Computed values

r²SCAN+rVV10 gives the band of the O-H stretch of hydrogen-bonded OH bonded to Si (one mode per cell) at the reacting site after the step O-SiMe3* + WF6 → O-WF5* + SiMe3F (earlier: SiMe3(NMe2) binds at O-H and loses NMe2 as HNMe2) on OH-terminated α-cristobalite SiO2(101) with 4.9 single Si-OH groups per nm² (in-plane cell area of 1.6 nm²) (remark: such values missed their lab check in r2SCAN+rVV10; the product may have lower forms) a harmonic normal-mode frequency of 3784 cm⁻¹ and an ω_harm (D in place of H) of 2756 cm⁻¹.